Calculated properties

DFT-PBEsol gives the band of the free O-H stretch of hydrogen-bonded OH2 bonded to Mg (one mode per cell) at the reacting site before the step Mg-O-H* + HfCl4 → Mg-O-HfCl3* + HCl (earlier: MgCp2 binds at O-H and loses Cp as CpH, then H2O replaces the grafted group's Cp with OH, releasing CpH) on SiO2(101) (α-cristobalite, 4.9 single silanols/nm²) (1.6 nm² cell) (remark: such values missed their lab check in r2SCAN+rVV10; other bonds also changed, which the equation doesn't show) a harmonic wavenumber of 3741 cm-1.